RPBE-D3//r²SCAN+rVV10 gives SiH2(NHtBu)2 adsorbed on bare α-quartz SiO2(0001), closed by siloxane bridges (coverage 0.70 per nm², intact) (remark: not checked against measurements) an E_slab+ads − E_slab − E_ads,free of -0.60 eV.